[DFT (r2SCAN)] CaPd6Ag (P63/mmc, #194): heat of formation = -0.27 eV per atom
[HSE06+D3] Ru5Os3PdPt (Pm, #6): calculated electronic band gap = 0.00 eV
[hybrid DFT (HSE06)] olivine-type CaYGaO4: heat of formation = -2.92 eV per atom
[DFT (r2SCAN)] Sc10Pt4Cu3Ag3Sn6Sb4 (P2, #3): incompressibility = 99 GPa
[DFT (r2SCAN)] Mg3Ti4GeO12 (R-3): volume = 11.4 Å3/atom
[r2SCAN+rVV10] silicon ditelluride (I-43m, #217): density = 3.76 g/cc, cohesive energy = 3.29 eV per atom [observed: SiTe2 (phase not stated): density 4.39 g/cm³]
[DFT (r2SCAN)] CaS (P63/mmc): heat of formation = -2.45 eV per atom [observed: CaS (Fm-3m): formation enthalpy -2.459 eV/atom (291 K)]
[hybrid DFT (HSE06)] BaSr2GeO5 (I4/mcm, #140): calculated electronic band gap = 4.40 eV